formula & symmetry & system & theory & result \\
\hline
Sn3PtSe8 & P2/m & substitutional Nb impurity at the Sn site (NbSn) (site 3 of 3), 1 out of 6 & PBE+D3(BJ) & lattice constant a 6.627 Å; lattice constant b 3.831 Å; lattice constant c 11.12 Å; mean distance from the doped site to its 6 nearest neighbours 2.602 Å; change in volume per atom -2.051 % \\
Pb2ZrTiO6 & Cm & neutral O vacancy (VO) (next to 2 Zr), 30-atom cell, chemical potentials of the pure elements & PBEsol & formation energy 5.15 eV \\
YInSc2Al2N6 & C2 & - & HSEsol & theoretical band gap 2.65 eV \\
BaMgC2O6 & R-3m & (11-20) surface, 10.2 Å film & PET-MAD-S 1.6+D3(BJ) (machine-learned potential) & surface energy 1.05 J/m2 \\